formula  symmetry  case  functional  remark  result
tetragonal Pd₅Li₂Sb  I4/mmm, no. 139  -  OFR2  -  DOS within ~0.2 eV of EF 0.408 states/eV per atom
tetragonal FeRh₂Al₃  P4/mmm, no. 123  +1.8% shear strain between [100] and [001]  DFT (r2SCAN)  -  DOS within ~0.2 eV of EF 0.359 states/eV per atom; E_strained − E_unstrained 1.711 meV/atom; τ 2.418 GPa
rhombohedral Nb₂V₃Mo  R3̄m, no. 166  -  LDA (VWN)  doubtful: the average over energy may be far from the value at the Fermi level itself, and can even change the other way  DOS within ~0.2 eV of EF 0.880 states/eV per atom
orthorhombic Pt₃Ag₅  Cmmm, no. 65  -  TM  -  DOS within ~0.2 eV of EF 0.458 states/eV per atom